Simulation summary

Compound & Case & Theory & Remark & Result \\
\hline
gaseous WO2Cl2 & - & PBE0-D3(BJ) & - & central W to ligand Cl bond distance 2.246 Å; central W to ligand O bond distance 1.686 Å; Knizia IAO charge on the central W atom 1.67 e; q(W) from Bader analysis, central atom 2.70 e \\
gaseous WCl2(OH)⁺ & triplet, cation of: dichloro(hydroxo)tungsten & ωB97X-D3(BJ) & a ground state's spin is unsure & center-to-ligand W-Cl separation 2.191 Å; W–O interatomic distance 1.778 Å; Cl-W-Cl bond angle 110 degrees; min ∠Cl-W-O 124 degrees; maximum bond angle θ(Cl-W-O) 126 degrees \\